Calculated properties

LaLu3O4Bi4S8 in I4mm, #107 by rev-vdW-DF2 → enthalpy of formation -1.8 eV atom⁻¹
Nb8CuNi3Al12 in R-3m by DFT-r2SCAN → enthalpy of formation -0.6 eV atom⁻¹